Computed values

We ran r2SCAN+rVV10 on In replacing Zn (In_Zn) in Ti2ZnMnO6 (space group R3) (on 1 of 4 sublattice sites) (remark: doubtful: the run may have ended in a false, metastable or unconverged electronic or spin state) and found that its net spin moment of the cell is 21 μB.
We ran r²SCAN on Ag2HPS4 (space group P1) (remark: doubtful) and found that its electron effective mass is 0.65 m_e.
When Pb replacing Bi (Pb_Bi) in Bi2CuPd9 (space group P4/mmm) (on 1 of 4 sublattice sites) is calculated with HSE, the substitution energy is 0.08 eV.
We ran vdW-DF on CdSbAsO5 (space group P-1) and found that its theoretical band gap is 2.68 eV.
When Sn3Mg6Sr2(10-10) surface (space group P-62m) (14.9 Å thick layer) is calculated with vdW-DF2, the density of states within about 0.2 eV of the Fermi level is 0.338 states/eV per atom.
We ran HSE on Hg replacing Al (Hg_Al) in ordered In0.375Ga0.375Al0.25N (space group C222) (on 1 of 4 sublattice sites) and found that its theoretical widest gap near the Fermi level is 1.484 eV and its theoretical gap between filled and empty levels is 0.000 eV.
We ran PET-OMat-S (machine-learned potential) on Mo2W2PdPt7 (space group Pmm2) and found that its volume is 15.4 Å³/atom.
When Pd4Te(0 0 1) surface (space group P-42_1c) (11.5 Å thick layer) is calculated with rVV10 (remark: doubtful: it includes the strain energy of another functional's geometry), the surface energy is 1.15 J/m2.
When NbTaSnO6(0 1 0) surface (space group Cm) (5.8 Å thick layer) is calculated with HSEsol, the electron affinity is 3.65 eV.
When ZnAuNi2(1 0 0) surface (space group Pmmn) (10.6 Å thick layer) is calculated with PBEsol+DMFT, the largest lasting moment of a d shell in the paramagnet is 0.380 μB, the largest instantaneous moment of a d shell is 0.991 μB and the mass enhancement of the quasiparticles is 2.084.
When CoPt2Ni3 (space group P3m1) is calculated with PET-OMat-S (machine-learned potential), the shear modulus (Hill average) is 94.50 GPa, the Young's modulus (Hill average) is 246.8 GPa, the elastic constant C11 is 370.6 GPa, the elastic constant C12 is 153.6 GPa, the elastic constant C13 is 125.3 GPa and the elastic constant C33 is 356.7 GPa.
When Mo2Ti3WC6(1 0 0) surface (space group C2/m) (9.2 Å thick layer) is calculated with r²SCAN, the surface energy is 3.12 J/m2.
When Sn2Ag2Ba3(0 1 0) surface (space group C2/m) (12.4 Å thick layer) is calculated with AM05 (remark: doubtful: it includes the strain energy of another functional's geometry), the surface energy is 0.70 J/m2.
When a film, in (10-10) orientation, of AlZn2Y3Mg3 (~13 Å thick, indexed on the ordered crystal's axes, outermost Y replaced by Dy) is calculated with GGA-PBEsol, the theoretical band gap is 0.00 eV.
When ZrNa2TeO6 (space group R-3) is calculated with GGA-PBEsol, the elastic Debye temperature is 552.8 K.
When a neutral Te antisite on the W site (Te_W) in ordered TiW0.5Mo0.5Te4 (space group P-6m2) (48 atoms per supercell, pure elements as reference) is calculated with OFR2 (remark: doubtful: it includes the strain energy of another functional's geometry), the formation energy is 2.48 eV.
We ran mBEEF on CuAuZr (space group I4mm) (remark: doubtful: it includes the strain energy of another functional's geometry) and found that its formation energy is -0.47 eV/atom.
When PdRh2Ti3 (space group P4/mmm) is calculated with MACE-MPA-0 (machine-learned potential), the bulk modulus is 170 GPa.
We ran r2SCAN+rVV10 on Al substituting for Mn in MnGa2Se4 (space group I-4) (1 in 5) and found that its substitution energy is 0.88 eV.
When IrLaGe(0 0 1) surface (space group P2_13) (9.7 Å thick layer) is calculated with r2SCAN+D3(BJ)-ATM, the work function is 3.46 eV.
When a film, in (101) orientation, of BiLu2O2 (with a thickness of about 7 Å, orientation given in the ordered crystal's own axes) is calculated with HSE, the theoretical band gap is 0.00 eV.
We ran HSE on Sn2Sc2Mg(1 0 0) surface (space group P4/mbm) (3.7 Å thick layer) (remark: doubtful: it includes the strain energy of another functional's geometry) and found that its surface energy is 1.18 J/m2.
When a neutral vacancy on the Al sublattice (V_Al) in Al2AsBi (space group I-42d) (32 atoms per supercell, pure elements as reference) is calculated with r²SCAN, the formation energy is 2.71 eV.
When the (110) surface of PdCu4Zn5 (space group P4/mmm) (6.3 Å film) is calculated with r²SCAN (remark: doubtful: the cells may differ in a second way, such as a distortion that only some of them made, so their differences needn't come from the stated change), the distance between the film's outermost nuclei is 4.355 Å.